Compound & Space group & Case & Theory & Result & lab value \\
\hline
SrAlSi & Cmcm & - & DFT-r2SCAN & mass density 3.399 g/cm^3; avg. NN distance r$_{NN}$ 2.859 Å; a 3.967 Å; lattice parameter b 11.72 Å; unit-cell edge length c 5.998 Å; average of the 17 shortest interatomic distances from the Sr site 3.571 Å & - \\
Zn2Sn & Fm-3m & - & DFT-r2SCAN & mass density 6.457 g/cm^3; avg. NN distance r$_{NN}$ 2.752 Å; a 6.355 Å; average of the 8 shortest interatomic distances from the Sn site 2.752 Å & - \\
Ba$_{2}$Sr$_{2}$AsBiO & Imm2 & - & DFT-HSE06 & mass density 5.422 g/cm^3; avg. NN distance r$_{NN}$ 2.838 Å; a 5.048 Å; lattice parameter b 5.078 Å; unit-cell edge length c 17.92 Å; mean Sr NN distance 2.475 Å & - \\
antifluorite Ca$_{2}$Sn & - & -1% uniaxial strain along [001] & DFT-r2SCAN & mass density 3.086 g/cm^3; avg. NN distance r$_{NN}$ 3.263 Å; shortest Ca nearest-neighbour distance 3.263 Å; maximum first-shell Ca–neighbour separation r$_{max}$ 3.263 Å; average Poisson strain 0.179 % & unstrained Ca2Sn (Pnma): density = 3.47 g/cm³ (single crystal, 273 K) \\
PdPtTe2 & Pmmm & - & DFT-r2SCAN & mass density 8.614 g/cm^3; avg. NN distance r$_{NN}$ 2.609 Å; a 3.964 Å; lattice parameter b 3.990 Å; unit-cell edge length c 6.786 Å; average of the 4 shortest interatomic distances from the Te site 2.614 Å & - \\
Ti$_{2}$P$_{2}$TeSe & Imm2 & - & DFT-r2SCAN & mass density 5.665 g/cm^3; avg. NN distance r$_{NN}$ 2.564 Å; a 3.441 Å; lattice parameter b 4.962 Å; unit-cell edge length c 12.51 Å; average of the 9 shortest interatomic distances from the Ti site 2.704 Å & - \\
Au$_{5}$In & P$\bar{6}$2m & - & DFT-PBEsol & mass density 17.33 g/cm^3; avg. NN distance r$_{NN}$ 2.913 Å; a 5.049 Å; unit-cell edge length c 4.773 Å; average of the 12 shortest interatomic distances from the Au site 2.917 Å & - \\
LuGaB$_{2}$O$_{6}$ & R$\bar{3}$ & - & DFT-r2SCAN & mass density 6.068 g/cm^3; avg. NN distance r$_{NN}$ 1.527 Å; a 4.739 Å; unit-cell edge length c 15.29 Å; mean separation ⟨d⟩ between lutetium and its 6 closest neighbors 2.247 Å; mean separation ⟨d⟩ between gallium and its 6 closest neighbors 1.991 Å & - \\
ZnCdAl$_{2}$As$_{2}$O$_{2}$ & P2$_{1}$ & - & DFT-HSE06 & mass density 4.862 g/cm^3; avg. NN distance r$_{NN}$ 2.036 Å; a 6.463 Å; lattice parameter b 6.161 Å; unit-cell edge length c 7.107 Å; conventional unit cell angle β 93.43 degrees & - \\
Au2Hg2Sc2TeS5 & P1 & - & DFT-HSE06 & mass density 6.102 g/cm^3; avg. NN distance r$_{NN}$ 2.414 Å; a 7.163 Å; lattice parameter b 7.265 Å; unit-cell edge length c 7.534 Å; average of the 4 shortest interatomic distances from the Au site 2.803 Å & - \\
ZrMo$_{4}$VN$_{6}$ & R3 & - & DFT-r2SCAN & mass density 8.381 g/cm^3; avg. NN distance r$_{NN}$ 2.132 Å; a 5.047 Å; unit-cell edge length c 16.44 Å; average of the 6 shortest interatomic distances from the Mo site 2.161 Å & - \\
Be2Zn3CdSe2S2Te2 & P1 & - & DFT-r2SCAN & mass density 4.980 g/cm^3; avg. NN distance r$_{NN}$ 2.322 Å; a 6.886 Å; lattice parameter b 6.889 Å; unit-cell edge length c 6.891 Å; mean separation ⟨d⟩ between selenium and its 4 closest neighbors 2.444 Å & - \\
Cs$_{3}$AgBr$_{4}$ & Pm$\bar{3}$m & - & DFT-r2SCAN & mass density 3.950 g/cm^3; avg. NN distance r$_{NN}$ 3.515 Å; a 7.029 Å; mean separation ⟨d⟩ between silver and its 6 closest neighbors 3.515 Å; mean separation ⟨d⟩ between cesium and its 6 closest neighbors 3.515 Å & - \\
NS & P2$_{1}$/c & - & HSE06+D3 & mass density 2.100 g/cm^3; avg. NN distance r$_{NN}$ 1.623 Å; shortest S nearest-neighbour distance 1.623 Å; maximum first-shell S–neighbour separation r$_{max}$ 1.629 Å & density = 2.22 g/cm³ (288 K) \\
Sc2MnIr2Sn & P-3m1 & - & DFT-r2SCAN & mass density 10.39 g/cm^3; avg. NN distance r$_{NN}$ 2.751 Å; a 4.613 Å; unit-cell edge length c 5.621 Å; average of the 14 shortest interatomic distances from the Ir site 3.035 Å & - \\
TiIr$_{2}$Al & Fm$\bar{3}$m & - & DFT-PBEsol & mass density 13.51 g/cm^3; avg. NN distance r$_{NN}$ 2.637 Å; a 6.089 Å; average of the 8 shortest interatomic distances from the Ir site 2.637 Å & - \\